Calculated properties

clean monoclinic HfO2(-111) surface, O atom (bonded to C, and to Hf of the surface) of intact adsorbed hexafluoroacetylacetone (enol), surface coverage 0.76 nm⁻² / HSE06 ΔSCF on r²SCAN+rVV10 geometries (remark: its lab check passed, but had no case like this; at best metastable, as a reacted form is lower) / O 1s BE (vs. E_vac of the adsorbate-free surface, one-point calibration to experiment): 536.79 eV / O 1s CLS relative to the substrate component: 1.30 eV
RuOF4 + B → RuOF3 + BF reaction with all species adsorbed on Ru(0001) / optB88-vdW//rev-vdW-DF2 (remark: this method puts whole depositions too far uphill) / ΔE_rxn (species adsorbed separately): -1.76 eV
lutetium ruthenium germanide (Lu3Ru2Ge3) (No. 63), relaxed using the r2SCAN functional, a the shortest axis and c the longest / LAK / ρλ along the a axis at constant λ: 20.3 ×10⁻¹⁶ Ω m² / product of bulk resistivity and electron mean free path for current along b, with constant mean free path: 41.8 ×10⁻¹⁶ Ω m² / product of bulk resistivity and electron mean free path for current along c, with constant mean free path: 59.4 ×10⁻¹⁶ Ω m² / ρ×λ figure of merit (constant mean free path, from the isotropic average of the conductivity tensor): 33.3 ×10⁻¹⁶ Ω m²
Rh_2 on α-cristobalite SiO2(101) with 4.9 F/nm², lowest-energy isomer identified, without surface reaction / r²SCAN+rVV10 (remark: this method missed its lab check; rests on an intact structure that is metastable against reacting with the surface; the flat form isn't level) / ΔE per atom relative to bulk metal: 4.27 eV / average binding energy per atom of the supported cluster, free-atom reference (positive = bound): 1.52 eV